DFT results

crystal, case, method, remark, result
pristine (001) facet of m-HfO₂, "Cl atom (in Cl4Ta; bonded to Ta, and to Hf of the surface; one of 2 alike) of reacted TaCl5 (split into Cl4Ta (on Hf and O) and Cl (on Hf)), adsorption density 0.95 nm⁻²", r2SCAN ΔSCF on r2SCAN+rVV10 geometries, "its lab check passed, but had no case like this; the surface is metastable, as it has a lower form; other products may be lower", "Cl 2p3/2 binding energy (referenced to the vacuum level of the adsorbate-free surface, calibrated to one measured line) 204.64 eV"
pristine TiN (100) facet, "Cl atom (bonded to Sn, and to Ti of the surface; one of 4 alike) of intact adsorbed SnCl4, adsorption density 0.86 nm⁻²", PBEsol ΔSCF on r2SCAN+rVV10 geometries, "its lab check passed, but had no case like this", "Cl 2p3/2 BE (vs. E_F, one-point calibration to experiment) 198.86 eV"